First-principles data

HSE06 hybrid DFT predicts that Be on Al's site next to Be on Al's site in wurtzite AlN (P63mc) (charge -1, spin 1/2, about Cs symmetry, nucleus: Al with 4 N at 1.87 to 1.91 Å, 1.88 Å from the atom with the most spin, mean of 2 alike) (remark: the isotropic part lacks core polarization) has a smallest-magnitude principal value of the ²⁷Al hyperfine tensor of -27.9 MHz, an aluminum-27 A-tensor principal value ranked second by magnitude of -30.8 MHz and a largest-magnitude principal component of A(²⁷Al) of -31.2 MHz.